First-principles data

| formula | space group | system | theory | remark | result |
|---|---|---|---|---|---|
| corundum (aluminium oxide) | - | pair made of a substitutional Mg impurity at the Al site and a substitutional N impurity at the O site, in its lowest form at each charge | hybrid DFT (HSE06) | not checked against measurements | relaxation volume in charge state -1 with the Fermi level at the valence band maximum 7.1 Å³; relaxation volume (charge state -1, electron reservoir at the CBM) -1.1 Å³ |
| Hf(MeCp)2Me(OMe) adsorbed on bare β-Mo2N(001) | - | coverage 0.69 per nm², intact | r²SCAN+rVV10 | partly dissociated, with a bond stretched by over 18%; the surface is metastable, as it has a lower form | largest Hf-O bond length change upon adsorption 0.115 Å; largest change in C-C bond length on adsorption 0.113 Å |
| reaction Al(N(CH3)2)3Cl* → Al(N(CH3)2)3* + Cl* on Al/Cu-terminated θ-CuAl2(101) | - | - | RPBE//rev-vdW-DF2 | the surface itself rearranges | activation barrier relative to the adsorbed reactant 0.55 eV |
| monoclinic zirconium oxide | P21/c, #14 | pair made of a substitutional Ge impurity at the Zr site and an O self-interstitial, charge +1, spin 1/2, about C1 symmetry, nucleus: Ge with 6 O at 1.84 to 1.97 Å, part of the defect, 2.69 Å from the atom with the most spin | hybrid DFT (HSE06) | the isotropic part lacks core polarization | ⁷³Ge principal hyperfine coupling constant of smallest magnitude 6.23 MHz; principal HFCC A(⁷³Ge), intermediate in magnitude 6.52 MHz; principal component of A(⁷³Ge) with the largest absolute value 6.79 MHz |
| Nd-doped m-ZrO2 (P21/c), 6.25 cat% Nd, with 1.56% compensating O vacancies | - | clamped to the polar phase's (001) plane at -2% biaxial strain, in its own lowest orientation, one quasi-random Zr30Nd2O63 cell | r²SCAN+rVV10 | not checked against measurements | shortest edge length of the pseudo-cubic unit cell 4.982 Å; second-longest pseudocubic lattice parameter 5.189 Å; longest pseudocubic lattice constant 5.369 Å |
| OsAl | Pm-3m | free-standing 0.78 nm thick (111) film, 9 atomic layers, both faces Al-terminated, 300 K, current along [1-21] | RPBE on rescaled r²SCAN geometries | not checked against measurements | width-normalized ballistic conductance 7.69 G₀/nm; Sharvin conductance per unit cross section GSh/A 0.757 ×10¹⁵ S/m²; ballistic conductance per unit area normalised by its bulk value 0.564; σ/σ_bulk in the constant relaxation time approximation with τ = τ_bulk 0.260 |
| a-InZnO (In:Zn = 1:2) | - | O atom (bonded to 4 In at 2.08 to 2.35 Å), defect-free, quenched sample 5 | HSE06 on r²SCAN geometries | such values missed their lab check; a learned potential made the glass | ¹⁷O C_Q -2.45 MHz |
| Al3 Ni2 | P-3m1, #164 | substitutional Cu impurity at the Ni site, rich limits set by the pure elements or spontaneous vacancies, ignoring other compounds | RPBE on r²SCAN geometries | not checked against measurements | Cu impurity formation energy in the Ni-rich limit, referenced to bulk Cu 0.81 eV; Cu impurity formation energy in the Al-rich limit, referenced to bulk Cu -0.68 eV |
| AlN(0001) under H coverage | - | neutral Y atom on Al's site, H on three top atoms in four, 1.00 nm² cell | r²SCAN+rVV10 | includes a rearrangement of the surface; its k-points omit Γ, so the gap may be too wide | highest occupied level of the slab (with Y in the top atomic layer (a covered site), relative to vacuum) -7.38 eV; lowest unoccupied level of the slab (with Y in the top atomic layer (a covered site), relative to vacuum) -3.16 eV; highest occupied level of the slab (with Y in the top atomic layer (a threefold site), relative to vacuum) -7.36 eV; lowest unoccupied level of the slab (with Y in the top atomic layer (a threefold site), relative to vacuum) -3.10 eV |
| Ru(0001) (clean surface) | - | C atom (bonded to H, 2 C and Mo; C-C 1.47 to 1.48 Å, C-Mo 2.23 Å) of intact adsorbed Mo(C6H6)2, coverage 0.99 per nm² | r²SCAN ΔSCF on r²SCAN+rVV10 geometries | its lab check passed, but had no case like this; partly dissociated, with a bond stretched by over 18%; at best metastable, as a reacted form is lower | C 1s binding energy (referenced to the Fermi level, calibrated to one measured line) 283.67 eV |
| platinum dialuminide | Fm-3m, #225 | fluorite-type structure, in compression along [100], other stresses relaxed | DFT (r2SCAN) | past the first instability in r2SCAN | strain perpendicular to both the compression axis and [010] at 12% axial shortening 4.6 %; strain perpendicular to both the compression axis and [010] at 14% axial shortening 5.3 %; strain perpendicular to both the compression axis and [010] at 16% axial shortening 6.1 %; strain perpendicular to both the compression axis and [010] at 18% axial shortening 7.0 %; strain perpendicular to both the compression axis and [010] at 20% axial shortening 8.0 %; strain perpendicular to both the compression axis and [010] at 22% axial shortening 8.8 % |
| Si(111), with one H on each top Si atom, then modified (added HF: 1.7 per nm²) | - | recoil ejection of Si(SiH)F2 from the surface, kick along the outward normal to the group Si(SiH)F2 as a whole, which has 3 Si-Si bonds to the surface and whose Si lies 2.98 Å below the highest atom, 1.15 nm² cell at 0 K | DFT (r2SCAN) | this method missed its lab check on differences between elements' cohesive energies | energy to remove a neutral Si(SiH)F2 fragment to infinity without any relaxation 7.12 eV |
| sodium and aluminum co-doped zinc blende ZnO, 4.17 at.% Na and 4.17 at.% Al on the cation sublattice | - | stress-free, one quasi-random Zn44Na2Al2O48 cell | r²SCAN+rVV10 | - | ECN of O 3.8; mean bond length around O 1.955 Å |
| near-interface dangling-bond defect on a Si atom bonded to three O atoms, in SiO2 on (001) silicon (model 2) | - | 2.6 Å into the amorphous SiO2 from interface 1, total charge 0, reaction: Si• + NH3 → Si-NH2 + H | r²SCAN + harmonic transition-state theory | one path at one site in one model; the bonds that change differ from those named; the released atom ends up bonded, not free; only one step of a longer route, starting from an intermediate; only H's modes are counted; no tunnelling; not checked against measurements | reverse H/D kinetic isotope effect at 125 °C 2.3; reverse H/D kinetic isotope effect at 400 °C 2.1 |
| niobium disilicide | P6222, #180 | pair made of the H interstitial and the Nb vacancy | r²SCAN + defect scattering theory | not checked against measurements | Tr(Δρ0)/(3c) (c → 0) 70.8 μΩ cm per at.%; a-axis residual resistivity per atomic percent in the dilute limit 88.5 μΩ cm per at.%; specific residual resistivity along the c axis (dilute limit) 35.4 μΩ cm per at.% |
| monoclinic hafnium dioxide | - | pair made of a substitutional S impurity at the O site and a substitutional Y impurity at the Hf site, in its lowest form at each charge | DFT (r2SCAN) | not checked against measurements | P_min (q = +3, EF at VBM), lowest principal value of the elastic dipole tensor Pij (P > 0 for expansion) 16.5 eV; elastic dipole P_mid (intermediate eigenvalue, positive for outward expansion of the crystal), charge +3, EF = VBM 21.6 eV; largest eigenvalue of the defect force-dipole tensor at charge +3, with the Fermi level at the valence band edge (positive when the defect expands the lattice) 31.2 eV |
| 0.9 O/nm² adsorbed on the initially bare 4H-SiC (11-20) surface | - | 1.07 nm² cell | r²SCAN+rVV10 | a rebuilt layer, which a real surface needn't reach; from a provisional projection; this coverage is unstable against its neighbours, or a lower structure was missed | mean ICOHP of the intact Si–C back bonds before modification, for surface Si bonded to 1 O of the added atoms -7.78 eV; mean ICOHP of remaining silicon–carbon back bonds after the modification at surface Si attached to 1 added O -7.32 eV |
| aluminium nitride | - | pair made of a substitutional Mg impurity at the Al site and a substitutional Sc impurity at the Al site, charge 0, spin 1/2, about Cs symmetry, nucleus: Sc with 4 N at 2.04 to 2.05 Å, part of the defect, 4.98 Å from the atom with the most spin | hybrid DFT (HSE06) | not checked against measurements | e²qQ/h of ⁴⁵Sc -9.37 MHz; η 0.12 |
| homogeneous gas-phase reaction in which SiH2(CH3)(N(CH3)2) exchanges a ligand with Al(CH3)3 to yield SiH(CH3)2(N(CH3)2) and AlH(CH3)2 | - | - | r²SCAN-D4//ωB97X-D3(BJ) | not checked against measurements | 298 K reaction enthalpy -2.4 kJ/mol |
| PbSnSeTe in SnS-type monolayer form, Sn and Se up, Pb and Te down | - | uniform polarization reversal at fixed lattice | r²SCAN+rVV10 | not checked against measurements | activation barrier for polarization switching 72.31 meV per 4-atom cell |
| dissociation of adsorbed HCOOH to adsorbed HCOO and H on Rh(111) with 1.9 preadsorbed acetylacetonate ligands per nm² | - | 1.57 nm² cell, acac: acetylacetonate | harmonic transition-state theory on r²SCAN+rVV10//rev-vdW-DF2 | the same calculation in rev-vdW-DF2 missed its lab check on clean surfaces' barriers; the slab's lower magnetic state isn't used | base-10 logarithm of the forward reaction rate constant in s⁻¹ at 200 °C 11.9; base-10 logarithm of the forward reaction rate constant in s⁻¹ at 300 °C 12.1; base-10 logarithm of the forward reaction rate constant in s⁻¹ at 400 °C 12.3; lg(k_rev/s⁻¹) at 300 °C, site-normalised, unit coverages 5.9 |
| Mn_5 cluster on 1L-MoSe2 | - | lowest form found, unreacted with the surface | DFT-PBEsol | the same calculation in r2SCAN+rVV10 missed its lab check; rests on an intact structure that is metastable against reacting with the surface; its magnetic state differs between methods | energy gain per atom on clustering of isolated adatoms (positive if clustering is favorable) 1.20 eV; energy required to detach a single atom from the cluster onto the bare surface as an isolated adatom 2.08 eV; cohesive energy per atom of the adsorbed cluster, including its bonding to the surface, vs. free atoms (positive = bound) 2.30 eV; reaction energy for dissociation into adsorbed fragments of 3 and 2 atoms 2.81 eV |
| the gas-phase protolysis TaH2Cp2I + HI → TaHCp2I2 + H2 | - | - | PW6B95-D3(BJ)//ωB97X-D3(BJ) | the same calculation in ωB97M-V missed its lab check on activation energies | singlet TS enthalpy relative to isolated reactants (T = 298 K) 17.7 kJ/mol |
| dissociation of adsorbed SiH4 into SiH3* and H* on Si-terminated Mo3Si(110) bearing 3.7 N(CH3)2 per nm² | - | 1.35 nm² cell | rev-vdW-DF2 | not checked against measurements; the layer rearranges into a higher form than its reference, and a lower one may exist; the search may have missed a lower arrangement of the layer | energy change of the surface reaction, each species adsorbed on its own 0.30 eV |
| niobium diboride | P6/mmm, #191 | vacancy-mediated Li diffusion, on Nb's site, paired with a vacancy of Nb | optB86b-vdW on r²SCAN geometries | not checked against measurements | solute–vacancy binding enthalpy at 0 K (positive when the pair is bound) 0.01 eV |
| molybdenum | Im-3m, #229 | Ar randomly substituted for Mo, 3.0 per 100 lattice sites | r²SCAN on PBEsol geometries | - | DOS at EF 0.56 states/(eV atom) |
| H-free amorphous silicon oxycarbide with 9 at.% C (Si42C10O64 model) | - | reaction Si-C + CH3OH → Si-OCH3 + H-C of one molecule with one Si-C bond, at one 1.93 Å bond picked as typical, with the attacked Si bonded to 2 O and 2 C, and the leaving C to 4 Si at angles of 109°, 113° and 117° to the bond, in the product | r²SCAN+rVV10 | the glass is a bond-switching model; other bonds change too | net charge on the attacked Si by Bader partitioning 3.17 e; Bader charge on the leaving C atom -2.13 e; QTAIM charge of the molecule's O atom -1.41 e; Bader charge on the transferred H atom 0.01 e |
| NH2 adsorbed on graphite(0001) | - | coverage 0.77 per nm², intact | r²SCAN+rVV10 | - | slab deformation energy 0.00 eV; adsorbate deformation energy 0.00 eV; ΔE_int of the deformed adsorbate and slab -0.16 eV; nonlocal vdW term of the adsorption energy -0.09 eV; ΔZPE of adsorption 0.04 eV; ω_max of the adsorbate (harmonic) 3444 cm^-1 |
| rs-AlN doped with 12.5 cat.% Ca and compensated by V_N on 4.17% of the N sites | - | stress-free, one quasi-random Al42Ca6N46 cell | HSE06 on r²SCAN+rVV10 geometries | the same calculation in r2SCAN+rVV10 missed its lab check | total energy relative to the wurtzite structure 296.4 meV per formula unit |
| short-circuited Ir(111)/Pca2_1-Hf0.5Zr0.5O2(001)/Ir(111) heterostructure | - | 8 cation planes thick, ordered alloy, fcc Ir strained to fit the film, abrupt single-domain model, polarization counted from cubic fluorite | RPBE on r²SCAN+rVV10 geometries | the same calculation in HSE06 missed its lab check; the electrode is strained by up to 6.7% | Φp (P pointing toward the interface) 1.27 eV |
| In-Ga-Zn oxide (amorphous, 2:3:1 metal atomic ratio) | - | O atom (of a hydroxyl; neighbours Ga at 1.87 Å (which has 4 O), Ga at 2.26 Å (5 O), In at 2.32 Å (6 O); H at 0.993 Å; 0.99 Å from the defect) at interstitial H (charge +1; as a hydroxyl; nearest metals Zn at 2.3 Å, Zn at 2.4 Å, Ga at 2.4 Å, Ga at 2.5 Å and In at 3.0 Å), 1 eV broadening, energy scale calibrated to ZnO's measured peak | LAK with a full core hole on r²SCAN geometries | such values missed their lab check; a learned potential made the glass | photon energy at which the O K-edge absorption cross section first reaches 0.25 Mb 533.88 eV; O K-edge XAS centroid (528–548 eV) 539.87 eV; location of the 1st of 2 maxima in the O K-edge absorption cross-section 535.3 eV; energy of the 2nd of 2 peaks in the O K-edge XANES 539.4 eV |
| Ru atom dissolved interstitially in amorphous CaMgSi2O6 | - | mean over cells' lowest sites | DFT (r2SCAN) | not checked against measurements; a learned potential made the glass | (3+/4+) charge transition level above the VBM 0.35 eV; (2+/3+) charge transition level above the VBM 1.41 eV; (0/2+) charge transition level above the VBM 2.81 eV; (1−/0) charge transition level above the VBM 3.25 eV |